Mn₂Ti₂F₁₅ (P2₁, #4) was studied in r2SCAN+U+rVV10, where its mass density equals 3.16 g/cm3.
Sr2YS3 (P63/mmc) was studied in r2SCAN+rVV10, where its average volume per atom equals 24.8 Å³ per atom.
Cs₂Pd₉Pt₆Te₃₀(0001) surface (P-31m, #162) (slab: large) was studied in DFT-r2SCAN, where its r2SCAN-calculated adsorption energy E_ads for OH equals 0.33 eV, its r2SCAN-calculated adsorption energy E_ads for OOH equals 3.31 eV and its E_ads(OH) − E_ads(OOH) (r2SCAN) equals -2.98 eV.
Within DFT-r2SCAN, Ti₂CSb₂ (P-3m1, #164) is found to have a net magnetic moment μ of 0.00 μ_B/atom.
Within r2SCAN+rVV10, lithium hexafluoroniobate (R-3, #148) is found to have a heat of formation of -3.40 eV per atom.
Sc2InN (P63/mmc) was studied in DFT-PBEsol, where its modulus of rigidity (G) equals 73 GPa and its Young's modulus of elasticity equals 179 GPa.
Li₄AgI₅ (Pna2₁, #33) was studied in r2SCAN+rVV10, where its bulk modulus B equals 19 GPa.
TaNiB₂ (I4₁/amd, #141) was studied in DFT-r2SCAN, where its bulk modulus B equals 308 GPa.
Within r2SCAN+rVV10, ZnSn₂Se₅ (P-1, #2) is found to have a modulus of rigidity (G) of 23 GPa and a Young's modulus of elasticity of 59 GPa.
Within DFT-r2SCAN, LaNi₂As₂ (P4/nmm, #129) is found to have an average volume per atom of 17.0 Å³ per atom.
HfZrPd₂Au₄(010) surface (P2/c, #13) was studied in DFT-r2SCAN, where its workfunction equals 4.53 eV.
Within r2SCAN+rVV10, CsY₅Ni₄Bi₄Te₂ (P-3m1, #164) is found to have an average volume per atom of 26.3 Å³ per atom.
MgBe3Se3S (Pm) was studied in r2SCAN+rVV10, where its average volume per atom equals 18.4 Å³ per atom.
Within DFT-r2SCAN, HfTi₃CN₃ (R3m, #160) is found to have an average volume per atom of 10.2 Å³ per atom.
K₈Na₇RuC₁₆ (Pm, #6) was studied in DFT-r2SCAN (remark: the magnetic order is undecided), where its maximum magnetic moment on an individual atom equals 1.57 Bohr magnetons, its magnetic polarization J equals 0.06 T and its energy of the lowest non-ferromagnetic order relative to the ferromagnetic state equals -2 meV per magnetic atom.
Cu₂NiAl(111) surface (P4/mmm, #123) (slab: large) was studied in RPBE, where its DFT-RPBE adsorption energy E_ads of H equals -0.30 eV, its E_ads of CH₃ (RPBE) equals 1.11 eV and its RPBE ΔΔE_ads (H − CH₃) equals -1.42 eV.
Within DFT-r2SCAN, RaLaY₄O₈ (Pmn2₁, #31) is found to have a mass density of 6.56 g/cm3, an E_hull (compound itself excluded from the hull) of 86 meV atom⁻¹, an atomization energy per atom of 6.71 eV per atom and a total DOS at the Fermi energy of 0.11 per eV per atom.
The (0001) surface of Zr3Pt2N2 (P63/mmc) was studied in DFT-r2SCAN, where its surface energy γ equals 0.98 J/m².
Within DFT-r2SCAN, tungsten trioxide (Amm2, #38) is found to have a theoretical E_gap of 1.93 eV. In the lab, WO3 (monoclinic, P21/c) shows a band gap of 2.8 eV.
BaBeH₄ (Pnma, #62) was studied in DFT-HSE06, where its theoretical E_gap equals 4.69 eV.
trirutile magnesium tantalate(110) surface was studied in DFT-r2SCAN, where its ionization energy equals 7.95 eV.
Within r2SCAN+rVV10, AlTe (P-3m1) is found to have a mass density of 4.08 g/cm3, an E_hull (compound itself excluded from the hull) of 6 meV atom⁻¹ and an atomization energy per atom of 3.56 eV per atom.
LiSrLa₃ZnSb₂O₁₂(101) surface (P1, #1) was studied in DFT-r2SCAN, where its surface energy γ equals 1.17 J/m².
The (010) surface of TaW2Co2NiB3 (P21/c) (no spin) was studied in DFT-r2SCAN, where its workfunction equals 4.61 eV.